a mean-field microkinetic model on rev-vdW-DF2 (worse than guessing on published processes) run on three-step thermal ALD of CoSi with Co(CO)3(NO), SiCl4 and H2 pulses, in that order, on CoSi(100) with mixed Co–Si termination, doses: 10 Pa for 2 s then 100 Pa for 10 s then 100 Pa for 10 s, with 5 s purges (remark: this model missed its lab check; growth from the precursor alone may be false; the model has no sink for the precursor's carbon, so any that stays limits growth; saturation is unsure, as dense layers rebuild the surface; unlimited, CVD-like growth from an endless supply of gas, off the film's composition, with solid SiO2 favoured) finished: net Co growth per cycle (300 °C) = 34 atoms/nm², net Si growth per cycle (300 °C) = 1.8 atoms/nm², net Co growth per cycle (400 °C) = 34 atoms/nm², net Si growth per cycle (400 °C) = 1.8 atoms/nm²
ωB97M-V with measured sublimation enthalpies and rev-vdW-DF2's formation energy of the solid run on reaction Ni(iPr-dad)2(g) + 2 SiH2I2(g) → NiSi2(s) + 2 CH3C(CH2)NH2(g) + 2 CH2CNH(g) + 3 C2H4(g) + 4 HI(g), iPr-dad: 1,4-diisopropyl-1,4-diazabutadiene (remark: this method missed its lab check) finished: reaction enthalpy at 298 K = 6.42 eV
r²SCAN+rVV10 run on SiMe3Cl adsorbed on amorphous HfO2 with 6.7 OH per nm², molecular adsorption, coverage 0.84 nm⁻² (remark: one small patch, and a learned potential made the glass) finished: net Bader charge on the adsorbate = 0.02 e, vacuum level shift on adsorption = -0.37 eV
HISS run on H_i in a-In-Ga-Zn-O (In:Ga:Zn = 1:3:6), Δμ = 0 relative to ½H2, EF = CBM, sample 4 with 154 atoms (remark: a learned potential made the glass; not checked against measurements; includes a lasting rearrangement of the glass) finished: formation energy at the most stable site (charge -1, as a hydroxyl beside two trapped electrons) = -1.53 eV
LAK ΔSCF on r²SCAN geometries run on underdense amorphous InGaZnO4 of density 5.53 g/cm³, metal with a share of the trapped electrons at an O vacancy holding one H (charge -1; with two electrons trapped on metals) (remark: not checked against measurements; a learned potential made the glass; without the cell's charged background, about 0.2 eV higher per unit of positive charge; some sites may ionize in a larger cell; some sites aren't minima in HSE06; some sites include a lasting rearrangement of the glass; most sites are probably less stable than at charge +1) finished: core-level Zn 2p binding-energy shift (relative to its element's mean in the defect-free film, lowest of 10 sites where that is Zn) = -0.72 eV, core-level Zn 2p binding-energy shift (relative to its element's mean in the defect-free film, highest of 10 sites where that is Zn) = 0.60 eV
PBEsol on HSE06 geometries run on silicon, H_i-Au_Si, -1 charge state, S = 1/2, symmetry close to C1 finished: net spin on all the Au atoms = 0.14 electrons, net spin on all the H atoms = 0.02 electrons, net spin on all the Si atoms = 0.84 electrons
ωB97M-V//r²SCAN+rVV10 run on fluorine-passivated α-Al2O3(0001) with 15.3 fluorine atoms per nm², reaction Al(acnac)2* + F* → Al vacancy + AlF(acnac)2(g) (acnac = 4-iminopent-2-en-2-olate) at a top Al atom (originally bonded to 3 O and 3 F), surface area of 1.37 nm² per cell (remark: not checked against measurements; a state may be metastable; crowded by its periodic images) finished: desorption energy of the etch product = 2.41 eV
transition-state theory on rev-vdW-DF2//r²SCAN+rVV10 run on amorphous SiO2 with 4.1 OH per nm², reaction O-H* + HfCp(NMe2)3 → O-Hf(C5H5)(NMe2)2* + HNMe2 (HfCp(NMe2)3 = (cyclopentadienyl)tris(dimethylamido)hafnium) at a full inhibitor layer of bis(dimethylamino)dimethylsilane (bound by SiMe2(NMe2)2 + H* → SiC4H12N* + C2H7N; 2.1 per nm²), 1.45 nm² cell, gas at 10 Pa (remark: not checked against measurements; an unconfirmed saddle; one patch of a glass that a learned potential made; the slab has a lower form; with estimated vibrations) finished: Arrhenius activation energy of the reaction from the adsorbed state (250 °C) = 0.84 eV, log10 of the rate constant of the reaction from the adsorbed state in s⁻¹ (250 °C) = 1.7, log10 of the reaction probability per collision (250 °C) = -11.5
transition-state theory with Eckart tunneling on PW6B95-D3(BJ)//ωB97X-D3(BJ) run on homogeneous gas-phase protolytic reaction between WOCl4 and H2O2 producing WO(OOH)Cl3 and HCl (remark: the same calculation in ωB97M-V missed its lab check on rates) finished: log10 of the rate constant in cm³ molecule⁻¹ s⁻¹ (100 °C, high-pressure limit) = -18.0, log10 of the rate constant in cm³ molecule⁻¹ s⁻¹ (200 °C, high-pressure limit) = -17.2, log10 of the rate constant in cm³ molecule⁻¹ s⁻¹ (300 °C, high-pressure limit) = -16.6, log10 of the rate constant in cm³ molecule⁻¹ s⁻¹ (400 °C, high-pressure limit) = -16.2
DFT-PBEsol run on cubic titanium carbide (space group Fm-3m), Si randomly substituted for Ti, c = 2.9/100 per lattice site, or 6% relative to Ti sites only finished: density of states at the Fermi level = 0.14 states/(eV atom)
harmonic transition-state theory on rev-vdW-DF2 run on cyclo[CCCHCH(O)CHCH]_ads → cyclo[CCCCHCH(O)CH]_ads + H_ads at the molybdenum (110) surface (remark: this method missed its lab check on barriers) finished: log10 of the forward rate constant in s⁻¹ (200 °C) = 1.0, log10 of the forward rate constant in s⁻¹ (300 °C) = 3.2, log10 of the forward rate constant in s⁻¹ (400 °C) = 4.7, log10 of the backward rate constant in s⁻¹ (300 °C, per site at unit coverages) = 4.1
scalar-relativistic Hartree-Fock run on isolated neutral P–Br atom pair, lowest state found, E(AB) − E(A) − E(B) (remark: not checked against measurements) finished: interaction energy (1.8 Å apart) = 0.745 eV, interaction energy (2 Å apart) = -1.087 eV